Relaxed structures from a DFT study of these cases:
- tricarbonyl(trimethylenemethane)ruthenium adsorbed on a full inhibitor layer of butanal (bound by butanal → C4H7O* + ½ H2; 5.4 per nm²) on bare Pt(111)
- the reaction Ru(tmm)(CO)3 → C7H5O3Ru* + H* (by C-H scission; Ru(tmm)(CO)3 = tricarbonyl(trimethylenemethane)ruthenium) at a full inhibitor layer of butanal (bound by butanal → C4H7O* + ½ H2; 5.4 per nm²) on bare Pt(111)
- the reaction [C4H7O]* + Ru(tmm)(CO)3 → [C4H7O]Ru(tmm)(CO)2* + CO (Ru(tmm)(CO)3 = tricarbonyl(trimethylenemethane)ruthenium) at a full inhibitor layer of butanal (bound by butanal → C4H7O* + ½ H2; 5.4 per nm²) on bare Pt(111)
- tricarbonyl(trimethylenemethane)ruthenium adsorbed on a full inhibitor layer of butanal (bound by butanal → C4H7O* + ½ H2; 5.4 per nm²), less one molecule per cell, on bare Pt(111)
- the reaction Ru(tmm)(CO)3 → C7H5O3Ru* + H* (by C-H scission; Ru(tmm)(CO)3 = tricarbonyl(trimethylenemethane)ruthenium) at a full inhibitor layer of butanal (bound by butanal → C4H7O* + ½ H2; 5.4 per nm²), less one molecule per cell, on bare Pt(111)
- the reaction Ru(tmm)(CO)3 → Ru(tmm)(CO)2* + CO* (Ru(tmm)(CO)3 = tricarbonyl(trimethylenemethane)ruthenium) at a full inhibitor layer of butanal (bound by butanal → C4H7O* + ½ H2; 5.4 per nm²), less one molecule per cell, on bare Pt(111)
- the reaction [C4H7O]* + Ru(tmm)(CO)3 → [C4H7O]Ru(tmm)(CO)2* + CO (Ru(tmm)(CO)3 = tricarbonyl(trimethylenemethane)ruthenium) at a full inhibitor layer of butanal (bound by butanal → C4H7O* + ½ H2; 5.4 per nm²), less one molecule per cell, on bare Pt(111)

They can include metastable forms and reference structures, such as a clean host or a free molecule. Learned potentials proposed many of the starting structures, and made any amorphous part.

A slab (C43H69O12Pt100Ru), relaxed in r2SCAN+rVV10 with the first 50 atoms held:
225
Lattice="13.878 0 0 -6.939 12.0187 0 0 0 32.5" pbc="T T F"
Pt 0 1.602 6
Pt 2.776 1.602 6
Pt 5.551 1.602 6
Pt 8.327 1.602 6
Pt 11.102 1.602 6
Pt -1.388 4.006 6
Pt 1.388 4.006 6
Pt 4.163 4.006 6
Pt 6.939 4.006 6
Pt 9.715 4.006 6
Pt -2.776 6.41 6
Pt 0 6.41 6
Pt 2.776 6.41 6
Pt 5.551 6.41 6
Pt 8.327 6.41 6
Pt -4.163 8.814 6
Pt -1.388 8.814 6
Pt 1.388 8.814 6
Pt 4.163 8.814 6
Pt 6.939 8.814 6
Pt -5.551 11.217 6
Pt -2.776 11.217 6
Pt 0 11.217 6
Pt 2.776 11.217 6
Pt 5.551 11.217 6
Pt 1.388 0.801 8.266
Pt 4.163 0.801 8.266
Pt 6.939 0.801 8.266
Pt 9.715 0.801 8.266
Pt 12.49 0.801 8.266
Pt 0 3.205 8.266
Pt 2.776 3.205 8.266
Pt 5.551 3.205 8.266
Pt 8.327 3.205 8.266
Pt 11.102 3.205 8.266
Pt -1.388 5.609 8.266
Pt 1.388 5.609 8.266
Pt 4.163 5.609 8.266
Pt 6.939 5.609 8.266
Pt 9.715 5.609 8.266
Pt -2.776 8.012 8.266
Pt 0 8.012 8.266
Pt 2.776 8.012 8.266
Pt 5.551 8.012 8.266
Pt 8.327 8.012 8.266
Pt -4.163 10.416 8.266
Pt -1.388 10.416 8.266
Pt 1.388 10.416 8.266
Pt 4.163 10.416 8.266
Pt 6.939 10.416 8.266
Pt 2.83 0.011 10.548
Pt 11.166 0.02 10.502
Pt -1.36 2.421 10.506
Pt 1.424 2.413 10.507
Pt 6.943 2.378 10.523
Pt -2.73 4.826 10.511
Pt 5.59 4.822 10.507
Pt 8.4 4.775 10.503
Pt -4.119 7.242 10.477
Pt -1.316 7.21 10.529
Pt 1.436 7.204 10.501
Pt 6.95 7.192 10.498
Pt 2.846 9.594 10.489
Pt 5.593 9.59 10.486
Pt 0.028 9.655 10.508
Pt -6.862 11.997 10.544
Pt 1.375 12.017 10.507
Pt 4.222 2.374 10.555
Pt 9.773 2.401 10.555
Pt 0.047 4.807 10.604
Pt 2.799 4.802 10.56
Pt 4.199 7.187 10.634
Pt -5.475 9.628 10.571
Pt -2.75 9.638 10.571
Pt -1.37 12.009 10.711
Pt 0.045 1.62 12.743
Pt 7.051 4.047 12.746
Pt 8.389 6.387 12.703
Pt 7.067 8.799 12.739
Pt 1.487 8.885 12.716
Pt 2.827 11.25 12.68
Pt 2.915 1.703 12.803
Pt 8.425 1.653 12.751
Pt -1.254 4.104 12.821
Pt 4.287 4.084 12.776
Pt -2.637 6.457 12.753
Pt -1.286 8.85 12.777
Pt 5.703 11.182 12.772
Pt 11.179 1.56 12.912
Pt 9.828 4.037 12.92
Pt 0.163 6.486 12.929
Pt 2.937 6.514 12.886
Pt 1.504 4.005 12.966
Pt 5.675 6.449 13.042
Pt -4.07 8.737 12.961
Pt 4.263 8.908 12.951
Pt -5.437 11.222 12.955
Pt -2.672 11.363 12.962
Pt 0.138 11.276 13.115
Pt 5.704 1.732 13.16
H -1.288 10.311 13.758
C 11.842 1.422 14.743
C 0.797 6.706 14.749
C -3.832 7.964 14.745
C 1.65 3.256 14.761
C 10.454 4.183 14.757
C 4.483 9.571 14.776
C -4.833 11.366 14.789
O -0.824 1.578 14.916
O 2.28 2.194 14.894
O -3.126 6.948 14.858
O -2.211 4.165 14.985
C 5.971 6.517 14.991
O 2.011 6.613 14.98
O 5.228 10.532 14.979
O -3.599 11.372 14.963
C 0.746 11.377 15.006
H 1.641 11.998 15.034
C 6.081 1.949 15.084
H 4.663 4.881 15.34
H 6.367 4.538 15.442
O 7.196 2.195 15.49
O 6.46 7.478 15.537
H -0.77 7.821 15.55
H 2.632 9.185 15.612
H 10.5 0.151 15.726
H 4.195 1.144 15.725
H 8.749 3.478 15.749
H -0.011 4.112 15.729
H 8.872 5.198 15.658
H 8.418 8.848 15.738
H 0.539 0.309 15.781
C 5.604 5.26 15.759
H -0.913 6.123 15.813
H 3.759 7.885 15.812
C 10.964 1.12 15.934
H 10.133 1.831 15.943
C 9.461 4.298 15.872
C -0.188 6.944 15.855
C 3.676 8.968 15.887
H 4.43 2.841 16.008
C 1.023 3.864 15.98
C -4.446 8.533 15.987
H 7.498 10.622 16.014
C -5.722 11.496 15.989
C 4.927 1.867 16.07
H 1.542 4.81 16.142
H -3.866 9.435 16.201
C 0.317 11.002 16.221
H -1.84 10.6 16.275
C -0.904 10.349 16.78
H 8.852 6.712 16.927
H -0.836 9.27 16.885
H 0.629 2.033 16.986
H 12.466 0.27 17.182
H 2.556 0.618 17.176
C 11.759 1.102 17.238
C 1.106 2.984 17.215
C 9.445 7.591 17.179
H 6.132 9.547 17.195
H 8.409 0.511 17.304
H 12.365 2.01 17.272
C 10.07 4.311 17.267
C 5.554 5.394 17.278
C 0.404 7.099 17.251
H -3.411 7.249 17.348
H 0.925 8.06 17.324
C 3.975 9.505 17.282
H 3.855 10.588 17.255
C -4.954 11.714 17.29
H 2.153 2.763 17.426
H 10.765 3.476 17.358
H 10.672 5.212 17.394
H 1.17 6.339 17.414
H 3.81 6.691 17.412
H -4.213 10.922 17.426
C 1.093 11.51 17.408
H 5.316 0.483 17.548
C 5.373 1.606 17.516
H 3.437 4.982 17.491
H 6.4 1.951 17.63
H 6.28 6.149 17.594
H 5.89 4.45 17.718
H 1.905 10.856 17.713
C 4.165 5.737 17.802
C 5.343 9.181 17.851
H 5.491 8.109 17.968
H 3.2 9.12 17.955
H 8.394 3.318 18.213
H -0.589 3.872 18.239
H -1.251 6.063 18.179
C 9.002 4.218 18.347
H 8.325 5.074 18.316
C -0.673 6.978 18.323
H -1.373 7.818 18.292
H 7.859 8.552 18.295
H 0.354 0.564 18.44
H 4.218 3.214 18.383
C 0.455 3.615 18.436
C 8.889 8.224 18.442
C 10.944 1.001 18.521
C -5.842 11.79 18.523
H 10.445 0.038 18.626
H 10.174 1.772 18.578
C 4.469 2.177 18.6
H 3.536 1.62 18.69
H 0.967 4.531 18.74
H 7.503 10.853 18.684
Ru -0.606 11.354 18.701
H -4.402 9.088 18.754
H 5.464 9.65 18.831
H 4.148 5.794 18.893
H 0.474 2.928 19.286
H 9.444 4.177 19.345
H -0.239 6.946 19.323
H 8.896 7.508 19.268
H 11.599 1.126 19.387
H -5.248 11.985 19.418
C 0.305 9.95 19.451
H 4.958 2.151 19.574
C -2.28 10.976 19.639
O 0.94 9.13 19.943
C 7.109 0.571 19.987
O -3.16 10.676 20.307
O 7.677 1.311 20.649

A slab (C43H69O12Pt100Ru), relaxed in r2SCAN+rVV10 with the first 50 atoms held:
225
Lattice="13.878 0 0 -6.939 12.0187 0 0 0 32.5" pbc="T T F"
Pt 0 1.602 6
Pt 2.776 1.602 6
Pt 5.551 1.602 6
Pt 8.327 1.602 6
Pt 11.102 1.602 6
Pt -1.388 4.006 6
Pt 1.388 4.006 6
Pt 4.163 4.006 6
Pt 6.939 4.006 6
Pt 9.715 4.006 6
Pt -2.776 6.41 6
Pt 0 6.41 6
Pt 2.776 6.41 6
Pt 5.551 6.41 6
Pt 8.327 6.41 6
Pt -4.163 8.814 6
Pt -1.388 8.814 6
Pt 1.388 8.814 6
Pt 4.163 8.814 6
Pt 6.939 8.814 6
Pt -5.551 11.217 6
Pt -2.776 11.217 6
Pt 0 11.217 6
Pt 2.776 11.217 6
Pt 5.551 11.217 6
Pt 1.388 0.801 8.266
Pt 4.163 0.801 8.266
Pt 6.939 0.801 8.266
Pt 9.715 0.801 8.266
Pt 12.49 0.801 8.266
Pt 0 3.205 8.266
Pt 2.776 3.205 8.266
Pt 5.551 3.205 8.266
Pt 8.327 3.205 8.266
Pt 11.102 3.205 8.266
Pt -1.388 5.609 8.266
Pt 1.388 5.609 8.266
Pt 4.163 5.609 8.266
Pt 6.939 5.609 8.266
Pt 9.715 5.609 8.266
Pt -2.776 8.012 8.266
Pt 0 8.012 8.266
Pt 2.776 8.012 8.266
Pt 5.551 8.012 8.266
Pt 8.327 8.012 8.266
Pt -4.163 10.416 8.266
Pt -1.388 10.416 8.266
Pt 1.388 10.416 8.266
Pt 4.163 10.416 8.266
Pt 6.939 10.416 8.266
Pt 2.83 0.001 10.537
Pt 11.167 0.021 10.504
Pt -1.359 2.424 10.507
Pt 1.419 2.407 10.506
Pt 4.22 2.365 10.546
Pt 6.945 2.372 10.517
Pt -2.726 4.835 10.518
Pt 5.587 4.817 10.499
Pt 8.402 4.774 10.503
Pt -4.116 7.236 10.486
Pt 1.427 7.204 10.507
Pt 6.946 7.186 10.495
Pt 0.01 9.643 10.519
Pt 2.835 9.594 10.49
Pt 5.587 9.588 10.484
Pt -6.863 11.988 10.548
Pt 1.378 12.012 10.494
Pt 9.78 2.406 10.555
Pt 0.045 4.81 10.609
Pt 2.792 4.8 10.558
Pt -1.313 7.221 10.553
Pt 4.188 7.19 10.627
Pt -5.471 9.617 10.565
Pt -2.745 9.62 10.595
Pt -1.372 12.001 10.7
Pt 0.043 1.603 12.745
Pt 8.428 1.647 12.74
Pt 7.047 4.027 12.735
Pt 8.379 6.379 12.705
Pt 7.056 8.783 12.731
Pt 1.468 8.898 12.72
Pt 2.82 11.251 12.68
Pt 2.92 1.662 12.79
Pt -1.257 4.104 12.827
Pt 4.282 4.051 12.757
Pt -2.609 6.481 12.767
Pt 5.704 11.166 12.776
Pt 11.18 1.559 12.909
Pt 9.825 4.044 12.926
Pt 2.916 6.507 12.879
Pt -1.284 8.916 12.886
Pt -5.419 11.203 12.945
Pt -2.642 11.32 12.941
Pt 1.504 3.98 12.963
Pt 5.651 6.423 13.008
Pt 0.161 6.491 12.955
Pt -4.079 8.723 12.982
Pt 4.25 8.899 12.955
Pt 0.098 11.262 13.061
Pt 5.708 1.697 13.157
H -1.265 9.073 14.422
C 11.846 1.423 14.738
C 1.678 3.206 14.743
C -3.88 7.901 14.75
C 10.45 4.209 14.761
C 0.808 6.64 14.776
C 4.483 9.569 14.779
C -4.791 11.304 14.773
O -0.815 1.563 14.907
O 2.321 2.148 14.86
O -3.092 6.943 14.856
C 0.699 11.364 14.948
H 8.504 0.012 14.968
O -2.214 4.161 14.988
C 5.875 6.45 14.962
O 2.031 6.575 14.977
O 5.232 10.532 14.963
O -3.559 11.249 14.957
C 6.093 1.905 15.084
H 4.7 4.711 15.276
H 6.425 4.496 15.378
O 7.196 2.199 15.489
O 6.254 7.441 15.54
H 10.5 0.171 15.742
H 4.236 1.021 15.708
C 5.61 5.155 15.702
H 8.919 5.306 15.678
H -0.804 7.627 15.663
H 2.647 9.286 15.672
H 0.66 0.36 15.759
H 8.719 3.586 15.771
H 0.015 4.006 15.752
H 3.69 7.911 15.821
C 10.968 1.141 15.933
H 10.139 1.855 15.93
C 9.466 4.376 15.883
H -0.821 5.926 15.889
C -0.148 6.791 15.92
H 8.369 7.544 15.95
C 3.683 8.995 15.912
H -5.129 9.222 15.879
H 7.431 10.679 15.933
H 4.414 2.72 16.024
C 1.061 3.785 15.98
C -4.667 8.249 15.977
C -5.697 11.476 15.957
C 4.943 1.761 16.068
H 1.558 4.742 16.141
C 0.332 10.95 16.173
H -1.796 10.42 16.27
C -0.834 10.229 16.754
H -0.694 9.159 16.868
H 0.681 1.957 16.988
H 12.485 0.324 17.188
H 2.671 0.398 17.219
C 11.763 1.144 17.237
C 1.19 2.894 17.202
C 5.548 5.269 17.22
H -3.337 7.154 17.243
H 6.222 9.36 17.209
H 8.413 0.473 17.25
H 12.356 2.062 17.268
C 10.085 4.37 17.275
H 3.804 6.562 17.322
C 0.488 6.965 17.294
H 1.012 7.926 17.334
C -3.897 8.087 17.284
C 4.057 9.491 17.306
H 4.019 10.581 17.296
C 1.126 11.461 17.346
C -4.945 11.562 17.281
H 2.241 2.645 17.354
H 10.765 3.522 17.36
H 3.434 4.852 17.425
H 10.706 5.258 17.404
H 1.26 6.209 17.445
H -3.15 8.883 17.372
H -4.303 10.685 17.393
H 5.328 0.366 17.54
C 5.391 1.489 17.512
H 6.271 6.021 17.548
H 6.419 1.833 17.623
H 1.965 10.824 17.617
H 5.88 4.32 17.65
C 4.156 5.615 17.73
C 5.404 9.056 17.861
H 5.468 7.975 17.971
H 3.269 9.156 17.99
H 8.416 3.387 18.242
H -0.432 3.794 18.33
H 8.336 5.144 18.3
H -1.147 5.956 18.288
H 4.249 3.099 18.396
C 9.018 4.294 18.356
C -0.553 6.865 18.402
H 8.271 7.333 18.375
H -1.244 7.71 18.384
H 0.492 0.592 18.46
C 10.938 1.035 18.512
C 0.618 3.52 18.464
C 9.054 8.087 18.491
C -5.853 11.698 18.495
H 10.433 0.073 18.601
H 10.17 1.809 18.569
C 4.495 2.059 18.605
H 8.559 9.049 18.623
H 7.327 10.863 18.563
H 3.559 1.508 18.696
H 1.16 4.424 18.749
Ru -0.548 11.245 18.667
H 4.13 5.688 18.82
H 5.557 9.504 18.846
H 0.674 2.824 19.304
H 11.584 1.148 19.386
H 9.457 4.282 19.356
H -0.085 6.837 19.386
H -4.276 7.87 19.41
C 0.421 9.875 19.406
H -5.27 11.715 19.418
C -2.226 10.762 19.549
H 4.988 2.023 19.576
O 1.09 9.076 19.888
C 7.121 0.473 19.97
O -3.131 10.377 20.135
O 7.653 1.222 20.652

A slab (C36H63O9Pt100), relaxed in r2SCAN+rVV10 with the first 50 atoms held:
208
Lattice="13.878 0 0 -6.939 12.0187 0 0 0 27.5" pbc="T T F"
Pt 0 1.602 6
Pt 2.776 1.602 6
Pt 5.551 1.602 6
Pt 8.327 1.602 6
Pt 11.102 1.602 6
Pt -1.388 4.006 6
Pt 1.388 4.006 6
Pt 4.163 4.006 6
Pt 6.939 4.006 6
Pt 9.715 4.006 6
Pt -2.776 6.41 6
Pt 0 6.41 6
Pt 2.776 6.41 6
Pt 5.551 6.41 6
Pt 8.327 6.41 6
Pt -4.163 8.814 6
Pt -1.388 8.814 6
Pt 1.388 8.814 6
Pt 4.163 8.814 6
Pt 6.939 8.814 6
Pt -5.551 11.217 6
Pt -2.776 11.217 6
Pt 0 11.217 6
Pt 2.776 11.217 6
Pt 5.551 11.217 6
Pt 1.388 0.801 8.266
Pt 4.163 0.801 8.266
Pt 6.939 0.801 8.266
Pt 9.715 0.801 8.266
Pt 12.49 0.801 8.266
Pt 0 3.205 8.266
Pt 2.776 3.205 8.266
Pt 5.551 3.205 8.266
Pt 8.327 3.205 8.266
Pt 11.102 3.205 8.266
Pt -1.388 5.609 8.266
Pt 1.388 5.609 8.266
Pt 4.163 5.609 8.266
Pt 6.939 5.609 8.266
Pt 9.715 5.609 8.266
Pt -2.776 8.012 8.266
Pt 0 8.012 8.266
Pt 2.776 8.012 8.266
Pt 5.551 8.012 8.266
Pt 8.327 8.012 8.266
Pt -4.163 10.416 8.266
Pt -1.388 10.416 8.266
Pt 1.388 10.416 8.266
Pt 4.163 10.416 8.266
Pt 6.939 10.416 8.266
Pt 2.802 0.01 10.534
Pt 8.366 0.01 10.487
Pt 11.175 0.012 10.528
Pt -1.363 2.404 10.508
Pt 1.438 2.424 10.496
Pt 4.234 2.388 10.54
Pt 6.979 2.392 10.504
Pt -2.735 4.797 10.531
Pt 5.597 4.829 10.506
Pt 8.403 4.78 10.512
Pt -4.116 7.219 10.487
Pt -1.312 7.171 10.522
Pt 1.445 7.202 10.513
Pt 6.948 7.19 10.51
Pt 0.044 9.614 10.46
Pt 2.857 9.597 10.507
Pt 5.596 9.586 10.498
Pt 9.753 2.388 10.62
Pt 0.071 4.804 10.59
Pt 2.813 4.81 10.566
Pt -5.482 9.612 10.574
Pt -2.757 9.609 10.553
Pt -6.872 11.983 10.555
Pt -1.381 12.011 10.566
Pt 4.201 7.193 10.65
Pt 0.092 1.599 12.741
Pt 7.044 4.034 12.743
Pt 8.382 6.379 12.718
Pt -1.264 8.863 12.743
Pt 1.484 8.89 12.744
Pt 2.827 11.248 12.729
Pt 2.914 1.634 12.793
Pt -1.25 4.035 12.788
Pt 4.282 4.04 12.756
Pt -2.599 6.432 12.765
Pt 7.067 8.783 12.752
Pt 0.105 11.201 12.761
Pt 5.731 11.189 12.806
Pt 5.692 1.634 12.947
Pt 11.226 1.567 12.947
Pt 8.476 1.66 12.855
Pt 0.157 6.461 12.94
Pt 2.926 6.503 12.894
Pt -2.642 11.239 12.852
Pt 1.511 3.962 12.978
Pt 9.842 4.051 12.997
Pt -4.056 8.721 12.96
Pt 4.278 8.901 12.976
Pt -5.396 11.205 12.975
Pt 5.656 6.409 13.073
C 0.815 6.791 14.737
C -3.836 7.926 14.726
C 6.39 1.546 14.758
C 11.722 1.454 14.84
C 1.679 3.285 14.814
O -3.068 6.949 14.828
C 4.497 9.606 14.784
C -4.738 11.362 14.799
O 7.622 1.545 14.923
C 10.304 4.261 14.892
O 2.032 6.641 14.948
O 2.406 2.315 15.036
C 5.835 6.347 15.038
O 5.251 10.567 14.972
O -3.518 11.258 14.986
O 12.882 1.609 15.168
O -2.413 4.19 15.249
H 4.492 4.689 15.259
H 6.187 4.339 15.441
H 8.603 5.354 15.517
H -0.661 8.062 15.519
H 10.229 0.195 15.622
H -0.08 4.182 15.559
H 2.637 9.291 15.594
H 0.641 0.436 15.671
H 9.824 1.868 15.689
C 5.409 5.058 15.737
O 6.312 7.269 15.654
H 4.877 0.564 15.824
C 10.65 1.178 15.865
H 4.773 2.286 15.889
H 8.531 3.65 15.876
C 0.915 3.933 15.936
C 9.202 4.518 15.9
C -0.095 7.189 15.87
H 3.715 7.963 15.853
C 3.665 9.05 15.903
H -5.165 9.186 15.854
C 5.492 1.461 15.954
H -0.846 6.395 15.974
C -4.513 8.334 16.006
H 7.509 10.771 15.998
C -5.666 11.611 15.953
H 1.425 4.881 16.121
H 8.709 7.493 16.264
H -2.933 9.482 16.898
H 0.337 2.18 16.996
H 1.324 8.303 17.024
H -2.752 7.75 17.068
C -3.481 8.559 17.114
H 2.537 0.78 17.192
C 0.824 3.127 17.221
C 0.634 7.471 17.179
H 6.937 0.605 17.293
C 11.156 1.256 17.298
C 6.233 1.441 17.285
C 9.747 4.782 17.299
C 5.273 5.157 17.255
H 10.402 5.656 17.257
H 3.561 6.493 17.267
H 6.123 9.426 17.251
C 3.96 9.597 17.294
H 3.926 10.685 17.255
C -4.949 11.857 17.275
H 11.673 2.209 17.437
H 6.844 2.345 17.373
H 3.148 4.79 17.418
H 1.256 6.611 17.438
H -4.196 11.084 17.43
H 11.912 0.481 17.456
H 1.826 2.893 17.594
H 10.382 3.945 17.596
H 6.002 5.877 17.626
H 5.537 4.19 17.694
C 3.877 5.549 17.712
H -0.949 4.179 17.884
C 5.286 9.147 17.891
H 5.32 8.064 18.01
H 3.142 9.283 17.951
H 8.028 5.854 18.068
H -0.876 8.702 18.138
H 9.492 0.17 18.183
H 9.282 1.916 18.167
C 10.019 1.12 18.302
C 0.028 3.882 18.277
C 8.646 4.991 18.325
C -0.304 7.793 18.332
H 4.717 0.395 18.427
H 0.286 0.654 18.358
H 4.54 2.147 18.45
H 7.985 4.122 18.383
C 5.273 1.335 18.462
H -1.016 6.981 18.505
C -4.104 8.6 18.501
C -5.899 11.892 18.464
H 0.546 4.79 18.596
H -4.919 9.322 18.562
H 7.449 10.945 18.574
H 3.831 5.656 18.798
H 9.368 7.624 18.769
H 5.434 9.604 18.872
H -0.137 3.266 19.164
H 10.386 1.174 19.329
H 9.061 5.161 19.321
H 0.258 7.943 19.256
H -3.361 8.871 19.254
H 1.586 0.062 19.392
H 5.805 1.377 19.414

A slab (C39H62O11Pt100Ru), relaxed in r2SCAN+rVV10 with the first 50 atoms held:
213
Lattice="13.878 0 0 -6.939 12.0187 0 0 0 30" pbc="T T F"
Pt 0 1.602 6
Pt 2.776 1.602 6
Pt 5.551 1.602 6
Pt 8.327 1.602 6
Pt 11.102 1.602 6
Pt -1.388 4.006 6
Pt 1.388 4.006 6
Pt 4.163 4.006 6
Pt 6.939 4.006 6
Pt 9.715 4.006 6
Pt -2.776 6.41 6
Pt 0 6.41 6
Pt 2.776 6.41 6
Pt 5.551 6.41 6
Pt 8.327 6.41 6
Pt -4.163 8.814 6
Pt -1.388 8.814 6
Pt 1.388 8.814 6
Pt 4.163 8.814 6
Pt 6.939 8.814 6
Pt -5.551 11.217 6
Pt -2.776 11.217 6
Pt 0 11.217 6
Pt 2.776 11.217 6
Pt 5.551 11.217 6
Pt 1.388 0.801 8.266
Pt 4.163 0.801 8.266
Pt 6.939 0.801 8.266
Pt 9.715 0.801 8.266
Pt 12.49 0.801 8.266
Pt 0 3.205 8.266
Pt 2.776 3.205 8.266
Pt 5.551 3.205 8.266
Pt 8.327 3.205 8.266
Pt 11.102 3.205 8.266
Pt -1.388 5.609 8.266
Pt 1.388 5.609 8.266
Pt 4.163 5.609 8.266
Pt 6.939 5.609 8.266
Pt 9.715 5.609 8.266
Pt -2.776 8.012 8.266
Pt 0 8.012 8.266
Pt 2.776 8.012 8.266
Pt 5.551 8.012 8.266
Pt 8.327 8.012 8.266
Pt -4.163 10.416 8.266
Pt -1.388 10.416 8.266
Pt 1.388 10.416 8.266
Pt 4.163 10.416 8.266
Pt 6.939 10.416 8.266
Pt 2.796 0.008 10.512
Pt 5.575 0.01 10.528
Pt 8.375 0.017 10.494
Pt 11.149 0.012 10.532
Pt -1.367 2.367 10.509
Pt 1.429 2.434 10.51
Pt 4.229 2.414 10.525
Pt 6.986 2.403 10.507
Pt -2.741 4.774 10.49
Pt 0.056 4.805 10.515
Pt 2.795 4.809 10.54
Pt 5.589 4.833 10.522
Pt 8.396 4.788 10.515
Pt -4.128 7.226 10.518
Pt -1.357 7.194 10.521
Pt 1.449 7.238 10.535
Pt 6.952 7.209 10.514
Pt -2.74 9.62 10.516
Pt 0.032 9.58 10.548
Pt 2.792 9.605 10.538
Pt 5.582 9.614 10.493
Pt -6.876 11.993 10.536
Pt 9.759 2.391 10.644
Pt 4.216 7.204 10.554
Pt -5.492 9.624 10.577
Pt 0.097 1.6 12.748
Pt 2.868 1.669 12.747
Pt -1.251 3.978 12.728
Pt 7.011 4.056 12.744
Pt 8.357 6.44 12.73
Pt 0.114 11.236 12.723
Pt 4.237 4.049 12.79
Pt -2.615 6.355 12.765
Pt 0.126 6.421 12.768
Pt 2.864 6.438 12.804
Pt 4.251 8.842 12.805
Pt 7.013 8.844 12.785
Pt -1.281 8.852 12.812
Pt 2.874 11.22 12.768
Pt 5.641 11.198 12.8
Pt -2.666 11.279 12.781
Pt 8.467 1.643 12.868
Pt 5.658 1.655 12.904
Pt -4.07 8.786 12.893
Pt 11.239 1.593 13.046
Pt 1.486 4.019 13.025
Pt 9.797 4.057 12.968
Pt 5.62 6.435 13.034
Pt -5.447 11.253 12.974
Pt 1.487 8.835 13.065
C 6.271 1.7 14.749
C -3.408 8.627 14.721
C 10.096 4.71 14.782
C -4.835 11.537 14.816
O -3.04 5.685 14.942
O -2.197 8.705 14.931
O 7.475 1.565 14.993
C 11.496 1.608 15.009
C 1.416 3.854 15.008
C 5.886 6.369 14.998
C 1.356 8.865 15.045
H -0.239 10.301 15.024
O -3.642 11.411 15.075
H -0.298 5.109 15.191
H 9.679 0.607 15.41
H 4.411 2.445 15.449
H 0.604 0.806 15.508
H 3.967 5.658 15.533
O 6.99 6.268 15.477
H 4.151 11.607 15.488
O 12.212 2.414 15.55
O 2.002 2.967 15.573
H 1.221 5.84 15.646
H 4.128 7.383 15.576
H 8.999 7.423 15.573
C 0.631 4.918 15.742
O 1.878 8.01 15.712
H -5.189 9.11 15.75
C 0.577 9.999 15.69
H 1.263 10.855 15.72
C 10.706 0.573 15.788
H 9.299 3.016 15.8
H 8.35 4.471 15.844
C -4.386 8.369 15.827
C 5.272 1.904 15.85
C 9.378 4.095 15.948
C 4.646 6.459 15.855
H 7.272 11.152 15.914
C -5.828 11.926 15.882
H 4.895 0.902 16.094
H 6.239 3.578 16.774
H -1.756 10.845 16.901
H -0.504 8.704 17.007
H 2.596 0.85 17.088
C 5.851 2.599 17.077
C 0.036 9.652 17.073
C 1.754 0.171 17.239
H -0.337 3.736 17.24
C 0.338 4.595 17.201
H -2.979 7.578 17.234
C -3.784 8.318 17.221
C 10.74 0.766 17.3
C 9.952 4.468 17.309
H 10.109 5.547 17.344
H 10.942 4.014 17.418
H -1.195 6.111 17.361
C 4.931 6.401 17.35
O 5.476 9.84 17.387
H 10.581 1.821 17.532
H 6.709 2.035 17.452
H -3.323 9.28 17.461
H 8.68 0.186 17.568
H 5.39 5.441 17.601
H 5.676 7.161 17.598
C -0.903 10.739 17.576
H -4.769 11.259 17.643
H -0.401 11.708 17.634
H 11.733 0.517 17.683
H 1.26 4.295 17.707
H 0.333 1.698 17.792
H 3.92 3.288 17.782
H 0.866 9.495 17.769
H 2.879 10.873 17.765
C -0.29 5.798 17.89
H 2.901 5.868 17.887
H 0.399 6.646 17.895
H 8.525 7.029 17.99
H 3.228 7.592 17.974
C 2.724 11.938 17.962
C 0.772 0.794 18.218
C 4.797 2.757 18.163
C 3.659 6.606 18.161
C 9.017 7.973 18.237
H 8.243 8.744 18.243
H 8.842 2.965 18.428
C 9.027 4.043 18.441
H 8.058 4.541 18.358
H -0.043 0.11 18.466
H 4.46 1.781 18.523
C 5.649 9.723 18.514
H -1.288 10.503 18.571
H -0.564 5.571 18.922
H 9.63 0.067 19.043
H 5.187 3.315 19.018
H 1.268 1.065 19.153
H 3.85 6.508 19.231
H -4.456 7.895 19.249
H 9.451 4.298 19.414
H 3.06 9.812 20.158
H 4.359 11.931 20.304
O 6.532 6.536 20.388
C 6.291 7.655 20.367
Ru 5.889 9.526 20.401
C 7.7 10.134 20.499
O -5.11 10.533 20.593
C 3.71 9.4 20.92
C 4.971 11.46 21.06
H 3.413 8.445 21.335
H 12.6 0.09 21.585
C 4.483 10.293 21.728
C 5.431 9.659 22.592
H 5.173 8.708 23.041
H 6.122 10.278 23.15
